Computed values

Q: What does r²SCAN0 give for ZnCu₂GeS₃Te [Cm]?
A: The calculated energy gap is 2.19 eV.

Q: What does DFT-r2SCAN give for Bi₂Sn₂Mg [Cmc2₁] (remark: doubtful: it relaxed to a cell whose proportions differ from the given one's by over 8%; without LO-TO splitting)?
A: The maximum zone-center phonon frequency (no LO-TO splitting) is 179 cm⁻¹.

Task: estimate the PET-MAD-S 1.6 (machine-learned potential) result for BaCuYSe3 [P21/m].
Answer: bulk modulus B 46 GPa

Task: estimate the N12 result for SnGa₂MgN₄ [I4̄2m].
Answer: direction-averaged optical dielectric constant 6.053 and mean long-wavelength refractive index 2.460

Task: estimate the DFT-r2SCAN result for RbHS (rubidium hydrosulfide) [Cmcm] (at 3 GPa).
Answer: cell parameter a 4.966 Å, lattice parameter b 6.139 Å, lattice constant c 8.489 Å, ρ_calc 3.043 g/cm3, ⟨dNN⟩ 1.934 Å and distance from rubidium to the closest atom in its first coordination shell 3.114 Å

Task: estimate the PBEsol+D3(BJ) result for InGeAsS [P3m1].
Answer: calculated direct band gap 0.742 eV

Task: estimate the DFT-r2SCAN result for Sr2HfSnO6 [C2/m].
Answer: volume per atom 13.5 Å3/atom

Q: What does DFT-r2SCAN give for CaScAu2Ga2 [P-3m1] (at 4 GPa)?
A: The dilatation ΔV/V is -4.874 %.